Computed values

Crystal	Space group	System	measured	Method	Remark	Result
VPbS3	Cmc21, No. 36	spins alternating (100) planes	-	GGA-PBEsol	-	mass density 5.261 g/cc; mean distance to the closest neighbouring atom 2.350 Å
spinel zinc gallate	-	+1.6% uniaxial strain along [001]	unstrained ZnGa2O4 (spinel, Fd-3m): density 6.17 g/cm³ (single crystal)	HSE	-	mass density 6.101 g/cc; mean distance to the closest neighbouring atom 1.986 Å; shortest Zn–X distance (X in the first shell) 1.985 Å; d_max from Zn to its first coordination shell 1.985 Å; strain averaged over the two transverse directions -0.562 %
Mn2CoMg	F-43m	-	-	r²SCAN	not the ground state	mass density 5.600 g/cc; mean distance to the closest neighbouring atom 2.649 Å; a 6.118 Å; average nearest-neighbor distance at the 8-coordinate Mg site 2.649 Å
La2Ba2O5	P21/c, No. 14	-	-	r²SCAN	-	mass density 6.438 g/cc; mean distance to the closest neighbouring atom 2.417 Å; a 7.290 Å; lattice constant b 7.156 Å; lattice parameter c 7.077 Å; angle between the a and c axes of the conventional cell 117.9 °
In4Ga2P5As	P3m1, No. 156	-	-	GGA-PBEsol	-	mass density 4.765 g/cc; mean distance to the closest neighbouring atom 2.469 Å; a 4.077 Å; lattice parameter c 20.06 Å; average nearest-neighbor distance at the 4-coordinate In site 2.533 Å
SrMnPb	P4/nmm	-	-	GGA-PBEsol	not the ground state	mass density 6.954 g/cc; mean distance to the closest neighbouring atom 3.010 Å; a 4.693 Å; lattice parameter c 7.583 Å; average nearest-neighbor distance at the 4-coordinate Pb site 2.822 Å
AuScTe2	R-3m, No. 166	-	-	r²SCAN	-	mass density 7.811 g/cc; mean distance to the closest neighbouring atom 2.973 Å; a 4.220 Å; lattice parameter c 20.55 Å; average nearest-neighbor distance at the 6-coordinate Au site 2.990 Å
In2Sb5	R-3m, No. 166	-	-	GGA-PBEsol	-	mass density 7.582 g/cc; mean distance to the closest neighbouring atom 3.131 Å; a 5.247 Å; lattice parameter c 23.10 Å; average distance from the Sb site to its first coordination shell 3.330 Å